Calculated properties

compound, space group, functional, remark, result, lab value
HgMn(SeCN)4, I-4, r2SCAN meta-GGA, -, largest atomic moment 3.92 μB; magnetisation 0.00 T; lead of parallel spins over the best other order -1 meV per magnetic atom, -
Ni4TeO8, C2/m, r2SCAN+U, -, largest atomic moment 1.68 μB; magnetisation 0.16 T; lead of parallel spins over the best other order -27 meV per magnetic atom, -
NiFe2CrO6, R3, r2SCAN meta-GGA, -, largest atomic moment 3.71 μB; magnetisation 0.00 T; size of the spin polarisation at Fermi level 100 %; lead of parallel spins over the best other order -171 meV per magnetic atom, -
K3CoO2, P42/mnm, r2SCAN meta-GGA, the magnetic order is undecided, largest atomic moment 1.65 μB; magnetisation 0.18 T; lead of parallel spins over the best other order 0.0 meV per magnetic atom, -
PbFe2Se4, I422, r2SCAN+rVV10, -, largest atomic moment 3.31 μB; magnetisation 0.00 T; lead of parallel spins over the best other order -504 meV per magnetic atom, -
TiMnB, Pnma, r2SCAN meta-GGA, -, largest atomic moment 2.06 μB; magnetisation 0.00 T; size of the spin polarisation at Fermi level 0.0 %; lead of parallel spins over the best other order -25.2 meV per magnetic atom, -
EuIr2B, Fd-3m, r2SCAN meta-GGA, -, largest atomic moment 6.57 μB; magnetisation 1.09 T; size of the spin polarisation at Fermi level 32 %; lead of parallel spins over the best other order 4 meV per magnetic atom, -
MnCoSb, P4/nmm, r2SCAN meta-GGA, -, largest atomic moment 3.81 μB; magnetisation 1.18 T; size of the spin polarisation at Fermi level 36 %; lead of parallel spins over the best other order 8 meV per magnetic atom, MnCoSb (Fm-3m superstructure of C1b): saturation moment per atom = 1.27 μB (stoichiometric bulk sample)